First-principles data

Formula & Symmetry & Case & Functional & Remark & Highest optical phonon frequency at Γ [cm^-1] \\
\hline
IrAsTe & P213, No. 198 & - & DFT (r2SCAN) & without LO-TO splitting & 252 \\
BaMnCoP2 & I-4m2, No. 119 & - & hybrid DFT (HSE06) & without LO-TO splitting & 443 \\
Mg6HgO7 & I4/mmm, No. 139 & - & SevenNet-0 (machine-learned potential) & without LO-TO splitting & 597 \\
Na2Tl3Br5 & C2/m, No. 12 & - & DFT (PBEsol) & without LO-TO splitting & 150 \\
BaBiS3 & Imma & - & SevenNet-0 (machine-learned potential) & without LO-TO splitting & 296 \\
Nb5Mo & P4/mmm & - & PET-OMat-S (machine-learned potential) & without LO-TO splitting & 234 \\
ZrCr2Mn & F-43m & - & BEEF-vdW & without LO-TO splitting & 265 \\
SrRhF6 & R-3, No. 148 & with the lattice vectors of CaRhF6 & DFT (r2SCAN) & without LO-TO splitting & 605 \\